First-principles data

NaCl-type calcium monoselenide, neutral selenium interstitial, in the selenium-rich limit, using a cell of 32 atoms
functional: DFT-PBEsol
formation energy: 2.50 eV

SiO2 (C2), neutral O vacancy (site 3 of 5), 24-atom cell, O-rich
functional: MACE-MPA-0 (machine-learned potential)
formation energy: 6.14 eV

Bi2GeO5 (Cmc21, #36), neutral oxygen vacancy defect (1-fold site), relative to the pure elements, supercell of 32 atoms
functional: r2SCAN+rVV10
remark: doubtful: it includes the strain energy of another functional's geometry
formation energy: 3.24 eV

211 MAX phase Nb2AlC, neutral aluminum vacancy defect, relative to the pure elements, supercell of 32 atoms
functional: DFT-PBE
formation energy: 3.18 eV